PBE+D3(BJ) gives Mo₄S₅Se₃ [No. 6] (Pm chemical order, 55% hetero-pairs) an energy relative to the Pm order with 50% unlike pairs of -1.656 meV/atom.